Simulation summary

When YBiMn2O6 (R3) is calculated with r2SCAN+U, the crystallographic density Dx is 7.00 g/cm³ and the signed distance to the hull of all other phases (positive above) is 59 meV/atom. When the tungsten rhenium boride W₂ReB₂ (P4/mnc, #128) is calculated with DFT (r2SCAN), the crystallographic density Dx is 16.93 g/cm³, the E_coh per atom is 7.43 eV per atom and the N(EF) is 0.62 per eV per atom. When F₂MnNa₂O₄S (P2₁/m, #11) is calculated with DFT (r2SCAN), the crystallographic density Dx is 2.89 g/cm³, the signed distance to the hull of all other phases (positive above) is 75 meV/atom and the E_coh per atom is 4.32 eV per atom. When the lithium strontium scandium arsenide LiSrScAs₂ (I4̄m2, #119) is calculated with DFT (r2SCAN), the crystallographic density Dx is 4.05 g/cm³, the signed distance to the hull of all other phases (positive above) is 123 meV/atom and the E_coh per atom is 3.87 eV per atom. When the cobalt manganese molybdenum oxide CoMnMoO₆ (P4̄2₁m, #113) is calculated with r2SCAN+rVV10, the crystallographic density Dx is 5.63 g/cm³, the signed distance to the hull of all other phases (positive above) is 49 meV/atom, the E_coh per atom is 5.40 eV per atom and the N(EF) is 0.13 per eV per atom. When the thallium chromium fluoride TlCrF₄ (P4/mbm, #127) is calculated with r2SCAN+U, the crystallographic density Dx is 6.18 g/cm³ and the signed distance to the hull of all other phases (positive above) is 10 meV/atom. We ran DFT (r2SCAN) on intermetallic MgPd (P4/mmm, #123) (no spin) and found that its crystallographic density Dx is 6.93 g/cm³, its E_coh per atom is 3.62 eV per atom and its N(EF) is 0.33 per eV per atom. When K2V3O8 (P4bm) is calculated with r2SCAN+rVV10, the crystallographic density Dx is 2.97 g/cm³, the signed distance to the hull of all other phases (positive above) is -4 meV/atom and the E_coh per atom is 5.64 eV per atom. When Z-phase CrNNb is calculated with DFT-PBE, the crystallographic density Dx is 7.83 g/cm³, the signed distance to the hull of all other phases (positive above) is -6 meV/atom, the E_coh per atom is 6.22 eV per atom and the N(EF) is 0.39 per eV per atom. We ran DFT (r2SCAN) on NaLiHgS2 (P3m1) and found that its crystallographic density Dx is 4.72 g/cm³. When the cesium chromium fluoride Cs₂CrF₄ (P4/mmm, #123) is calculated with r2SCAN+U, the crystallographic density Dx is 3.76 g/cm³ and the signed distance to the hull of all other phases (positive above) is 79 meV/atom. We ran r2SCAN+D4 on F₆O₄S₃ (P1, #1) and found that its crystallographic density Dx is 2.36 g/cm³. We ran r2SCAN+rVV10 on TlMn3O6 (C2/m) and found that its crystallographic density Dx is 5.46 g/cm³, its signed distance to the hull of all other phases (positive above) is 47 meV/atom and its E_coh per atom is 4.86 eV per atom. When the lithium zinc oxide Li₂Zn₂O₃ (C2, #5) is calculated with DFT (r2SCAN), the crystallographic density Dx is 4.59 g/cm³ and the E_coh per atom is 3.80 eV per atom. When Sc5Hf5Ni9 (I-4) is calculated with DFT (r2SCAN), the crystallographic density Dx is 8.81 g/cm³, the signed distance to the hull of all other phases (positive above) is 80 meV/atom, the E_coh per atom is 5.32 eV per atom and the N(EF) is 0.57 per eV per atom. When the sodium gold fluoride NaAuF₂ (R3̄m, #166) is calculated with r2SCAN+rVV10, the crystallographic density Dx is 7.40 g/cm³, the signed distance to the hull of all other phases (positive above) is 72 meV/atom and the E_coh per atom is 3.57 eV per atom. When tetragonal dimanganese arsenide is calculated with DFT-PBE, the crystallographic density Dx is 7.42 g/cm³, the E_coh per atom is 3.77 eV per atom and the N(EF) is 0.63 per eV per atom. We ran DFT (r2SCAN) on scandium monosilicide (Pm3̄m, #221) and found that its crystallographic density Dx is 3.32 g/cm³, its signed distance to the hull of all other phases (positive above) is 493 meV/atom, its E_coh per atom is 4.72 eV per atom and its N(EF) is 1.14 per eV per atom. In the lab, ScSi (CrB type, Cmcm) shows a density of 3.36 g/cm³. When the cesium potassium telluride CsK₅Te₃ (P3m1, #156) is calculated with r2SCAN+rVV10, the crystallographic density Dx is 2.78 g/cm³, the signed distance to the hull of all other phases (positive above) is 34 meV/atom and the E_coh per atom is 2.63 eV per atom. We ran DFT-PBE on manganese thiogallate (I4̄, #82) and found that its crystallographic density Dx is 3.43 g/cm³, its signed distance to the hull of all other phases (positive above) is -10 meV/atom and its E_coh per atom is 3.72 eV per atom. Experimentally, MnGa2S4 (α, C2/c) has a density of 3.6 g/cm³ (X-ray density). When LiMn6Ge4Si2 (P6/mmm) is calculated with DFT (r2SCAN), the crystallographic density Dx is 6.31 g/cm³, the signed distance to the hull of all other phases (positive above) is 74 meV/atom, the E_coh per atom is 3.71 eV per atom and the N(EF) is 0.30 per eV per atom. When Fe3N (C2221) is calculated with DFT (r2SCAN), the crystallographic density Dx is 7.20 g/cm³, the signed distance to the hull of all other phases (positive above) is 76 meV/atom, the E_coh per atom is 4.71 eV per atom and the N(EF) is 0.44 per eV per atom. In experiments on Fe3N (P6322), the density is 7.353 g/cm³ (X-ray density). When the lanthanum zinc arsenide LaZn₃As₃ (P6₃/mmc, #194) is calculated with DFT-PBE, the crystallographic density Dx is 5.77 g/cm³, the signed distance to the hull of all other phases (positive above) is -29 meV/atom and the E_coh per atom is 2.93 eV per atom. We ran DFT (r2SCAN) on CrFO₄Rb₃ (I4/mcm, #140) and found that its crystallographic density Dx is 3.84 g/cm³, its signed distance to the hull of all other phases (positive above) is -5 meV/atom and its E_coh per atom is 4.31 eV per atom.